Simulation summary

r²SCAN+rVV10 gives In_3 on α-cristobalite SiO2(101) with 4.9 F/nm² (remark: this method missed its lab check; reactions weren't searched for, so a lower one may exist) a ΔE (surface-bond-breaking vs lowest-energy intact configuration) of -0.28 eV.
r²SCAN+rVV10 predicts that a cluster of 2 Ta atoms on adsorbate-free Si(100) in the p(2×2) buckled-dimer reconstruction (remark: this method missed its lab check; reactions weren't searched for, so a lower one may exist) has a ΔE (surface-bond-breaking vs lowest-energy intact configuration) of -1.13 eV.